Simulation summary

Calculations on a (110) slab of CuNiCoTi (thickness ~8 Å, Al replacing the outermost Cu atoms) with HISS yield a density of electronic states g(E) within roughly 0.2 eV on either side of the Fermi level of 0.214 states/eV per atom.
With vdW-DF-cx, we obtain for orthorhombic NiRhMo2 (space group Pmmm, orthorhombic) a density of electronic states g(E) within roughly 0.2 eV on either side of the Fermi level of 0.798 states/eV per atom and an average vF of 3.482 10⁵ m/s.
With HSEsol, we obtain for tetragonal RhTa8 (space group I4/mmm, tetragonal) a density of electronic states g(E) within roughly 0.2 eV on either side of the Fermi level of 0.699 states/eV per atom.
Calculations on tetragonal SnRh2Y3 (space group P4/mmm, tetragonal) with HSE yield a density of electronic states g(E) within roughly 0.2 eV on either side of the Fermi level of 0.315 states/eV per atom.
Calculations on the (110) surface of Sc5AuAl4 (space group P4/mmm) (7.1 Å film) with HSEsol yield a density of electronic states g(E) within roughly 0.2 eV on either side of the Fermi level of 0.613 states/eV per atom.
With r²SCAN, we obtain for the (100) orthorhombic AlRu2P surface (space group Cmcm, orthorhombic) (4.6 Å thick layer) a density of electronic states g(E) within roughly 0.2 eV on either side of the Fermi level of 0.697 states/eV per atom.
With r²SCAN, we obtain for tetragonal AlCuCa (space group I4/mmm, tetragonal) a density of electronic states g(E) within roughly 0.2 eV on either side of the Fermi level of 0.324 states/eV per atom.
Calculations on MgYNi2Si2 (space group P-3m1) with vdW-DF-cx yield a density of electronic states g(E) within roughly 0.2 eV on either side of the Fermi level of 0.521 states/eV per atom.
With rev-vdW-DF2, we obtain for monoclinic GaInNAs (space group Cm, monoclinic) a density of electronic states g(E) within roughly 0.2 eV on either side of the Fermi level of 0.135 states/eV per atom.
Calculations on the (100) orthorhombic Nb3TaC2 surface (space group Pmn21, orthorhombic) (7.7 Å thick layer) with r²SCAN+rVV10 yield a density of electronic states g(E) within roughly 0.2 eV on either side of the Fermi level of 0.613 states/eV per atom.
With GGA-PBEsol, we obtain for the (001) orthorhombic Au2PdHf surface (space group Pmmn, orthorhombic) (10.0 Å thick layer) a density of electronic states g(E) within roughly 0.2 eV on either side of the Fermi level of 0.607 states/eV per atom.
Calculations on Co3PtNi2 (space group C2/m) with GGA-PBEsol yield a density of electronic states g(E) within roughly 0.2 eV on either side of the Fermi level of 1.093 states/eV per atom, a spin polarization near EF of -70.26 %, a Hill shear modulus of 115.6 GPa, a Hill Young's modulus EH of 299.2 GPa, a largest single-site spin moment (m_max) of 1.791 μ_B and a νH of 0.294.
With GGA-PBEsol, we obtain for the (11-20) rhombohedral Ti2ZrHfN4 surface (space group R-3m, rhombohedral) (4.7 Å thick layer) a density of electronic states g(E) within roughly 0.2 eV on either side of the Fermi level of 0.561 states/eV per atom.
With MS-B86bl, we obtain for tetragonal SnTa8 (space group I4/mmm, tetragonal) a density of electronic states g(E) within roughly 0.2 eV on either side of the Fermi level of 1.046 states/eV per atom.
Calculations on the (110) cubic Ni2ZrSc surface (space group Fm-3m, cubic) (11.1 Å thick layer) with optB86b-vdW yield a density of electronic states g(E) within roughly 0.2 eV on either side of the Fermi level of 0.897 states/eV per atom.
With HSE, we obtain for the (110) cubic RhMnSb surface (space group F-43m, cubic) (4.2 Å thick layer) a density of electronic states g(E) within roughly 0.2 eV on either side of the Fermi level of 0.403 states/eV per atom, a spin polarization near EF of -14.47 % and a largest single-site spin moment (m_max) of 4.379 μ_B.